non-crystalline InGaZnO₄ formed by cooling at 270 kelvin per picosecond, In atom (neighbours O at 2.07, 2.13, 2.19, 2.20, 2.20 and 2.45 Å; nearest metal Zn at 2.93 Å; 4.3 Å from the defect) at interstitial H (charge 0; as H on metal; nearest metals Zn at 1.8 Å, Zn at 2.0 Å, In at 2.3 Å, Ga at 2.7 Å and Ga at 3.1 Å) / LAK on r²SCAN geometries (remark: a learned potential made the glass; the isotropic part lacks core polarization; this form is never the stable one in HSE06) / a_iso(¹¹⁵In): -58.0 MHz / smallest-magnitude principal value of the ¹¹⁵In hyperfine tensor: -53.2 MHz / ¹¹⁵In HFCC (intermediate-magnitude principal component): -60.0 MHz / strongest principal hyperfine coupling to the indium-115 nucleus: -60.8 MHz
amorphous indium gallium zinc oxide with an atomic ratio of In:Ga:Zn = 3:1:2, In atom (neighbours O at 2.07, 2.09, 2.09, 2.30 and 2.37 Å; nearest metal Zn at 2.87 Å; 4.83 Å from the defect) at an O vacancy (charge +1; the missing O was bonded to 3 In and 1 Zn; nearest metals Zn at 1.7 Å, In at 2.1 Å, In at 2.4 Å, In at 2.7 Å and In at 3.4 Å) / LAK on r²SCAN geometries (remark: not checked against measurements; a learned potential made the glass; it may ionize in a larger cell; the isotropic part lacks core polarization; this form is never the stable one in HSE06) / a_iso(¹¹⁵In): 118 MHz / smallest-magnitude principal value of the ¹¹⁵In hyperfine tensor: 117 MHz / ¹¹⁵In HFCC (intermediate-magnitude principal component): 117 MHz / strongest principal hyperfine coupling to the indium-115 nucleus: 120 MHz
amorphous In-Ga oxide (In:Ga = 1:1), In atom (neighbours O at 2.07, 2.10, 2.13, 2.19, 2.20 and 2.30 Å; nearest metal In at 3.17 Å; 2.67 Å from the defect) at interstitial H (charge 0; as H on metal; nearest metals Ga at 1.9 Å, Ga at 2.5 Å, In at 2.7 Å, Ga at 2.7 Å and In at 2.7 Å) / DFT-r2SCAN (remark: a learned potential made the glass; this method's Ga and In couplings were 30 to 70% too small in two measured radicals; the isotropic part lacks core polarization; this form is never the stable one in HSE06) / a_iso(¹¹⁵In): -56.1 MHz / smallest-magnitude principal value of the ¹¹⁵In hyperfine tensor: -55.6 MHz / ¹¹⁵In HFCC (intermediate-magnitude principal component): -56.0 MHz / strongest principal hyperfine coupling to the indium-115 nucleus: -56.7 MHz
amorphous indium gallium zinc oxide with an atomic ratio of In:Ga:Zn = 1:1:2, In atom (neighbours O at 2.11, 2.12, 2.13, 2.15 and 2.19 Å; nearest metal Zn at 2.89 Å; 3.03 Å from the defect) at an O vacancy holding two H (charge +1; as two H on metals; the missing O was bonded to 1 Ga and 2 Zn; nearest metals Ga at 1.9 Å, Zn at 2.0 Å, Zn at 2.2 Å, Zn at 3.2 Å and Ga at 3.3 Å) / LAK on r²SCAN geometries (remark: a learned potential made the glass; the structure isn't a minimum in HSE06; the isotropic part lacks core polarization; this form is never the stable one in HSE06) / a_iso(¹¹⁵In): -42.5 MHz / smallest-magnitude principal value of the ¹¹⁵In hyperfine tensor: -40.8 MHz / ¹¹⁵In HFCC (intermediate-magnitude principal component): -42.6 MHz / strongest principal hyperfine coupling to the indium-115 nucleus: -44.1 MHz
amorphous indium gallium zinc oxide with an atomic ratio of In:Ga:Zn = 2:1:2, In atom (neighbours O at 2.05, 2.07, 2.16 and 2.23 Å; nearest metal Zn at 2.98 Å; 2.13 Å from the defect) with the most spin in its sphere at an O vacancy (charge +1; the missing O was bonded to 1 In, 1 Ga and 1 Zn; nearest metals In at 2.1 Å, Zn at 2.2 Å, Ga at 2.5 Å, Zn at 3.4 Å and Zn at 3.5 Å) / DFT-r2SCAN (remark: not checked against measurements; a learned potential made the glass; it may ionize in a larger cell; this method's Ga and In couplings were 30 to 70% too small in two measured radicals; the isotropic part lacks core polarization; this form is never the stable one in HSE06) / a_iso(¹¹⁵In): 2908 MHz / smallest-magnitude principal value of the ¹¹⁵In hyperfine tensor: 2829 MHz / ¹¹⁵In HFCC (intermediate-magnitude principal component): 2832 MHz / strongest principal hyperfine coupling to the indium-115 nucleus: 3063 MHz